Simulation summary

r2SCAN+rVV10, against HSE06's band edges gives Ta at the W position in W3MoSe8 (space group #187) a defect's deepest level, from the nearer band edge of 0.26 eV, a defect's acceptor level, above the valence-band top of 0.26 eV, a defect's classical barrier to capture of 33.65 eV and a peak energy of the acceptor's emission of 1.16 eV. r2SCAN, against HSE06's band edges predicts that Sc at the Zr position in ZrSnO4 (space group #65) has a defect's deepest level, from the nearer band edge of 0.64 eV and a defect's acceptor level, above the valence-band top of 0.64 eV. r2SCAN, against HSE06's band edges predicts that Li on Zn's site in Zn6VO4(PO4)3 (space group P1) has a defect's deepest level, from the nearer band edge of 1.72 eV, a defect's acceptor level, above the valence-band top of 1.72 eV, a defect's classical barrier to capture of 1.00 eV and a peak energy of the acceptor's emission of 2.22 eV. r2SCAN+rVV10, against HSE06's band edges predicts that a Ni interstitial in Bi3O2S3 (space group #139) has a defect's deepest level, from the nearer band edge of 0.20 eV. a hydrogen-like model (on r2SCAN+rVV10's band mass) gives P at the Se position in 2H-WSe2 (remark: a hydrogen-like estimate) a defect's deepest level, from the nearer band edge of 0.09 eV and a P's acceptor level above the valence-band top of 0.09 eV. r2SCAN+rVV10, against HSE06's band edges predicts that Mg on In's site in In2SnTe (space group I-42d) has a defect's deepest level, from the nearer band edge of 0.05 eV and a Mg's acceptor level above the valence-band top of 0.05 eV. r2SCAN, against HSE06's band edges gives an I interstitial in Sn3GeO8 (space group #71) a defect's deepest level, from the nearer band edge of 0.91 eV. r2SCAN, against HSE06's band edges gives Na at the Cd position in Cd2SnSiP4 (space group #82) a defect's deepest level, from the nearer band edge of 0.20 eV and a defect's acceptor level, above the valence-band top of 0.20 eV. r2SCAN+rVV10, against HSE06's band edges gives interstitial H in BiAs2S4 (space group P1) a defect's deepest level, from the nearer band edge of 0.57 eV, a defect's donor level, below the conduction-band bottom of 0.57 eV, a defect's acceptor level, above the valence-band top of 1.27 eV and a formation energy of interstitial H⁺ at the valence-band top of -0.30 eV. a hydrogen-like model (on r2SCAN+rVV10's band mass) predicts that Ca at the La position in La2HfSe5 (space group #62) (remark: a hydrogen-like estimate) has a defect's deepest level, from the nearer band edge of 0.01 eV and a defect's acceptor level, above the valence-band top of 0.01 eV. r2SCAN+rVV10, against HSE06's band edges gives interstitial H in KBaNbS4 (space group Pnma) a defect's deepest level, from the nearer band edge of 1.04 eV, a defect's donor level, below the conduction-band bottom of 1.04 eV, a defect's acceptor level, above the valence-band top of 1.93 eV and a formation energy of interstitial H⁺ at the valence-band top of -0.13 eV. r2SCAN, against HSE06's band edges gives interstitial Cu in Ga4SnO8 (space group C2/m) a defect's deepest level, from the nearer band edge of 1.67 eV.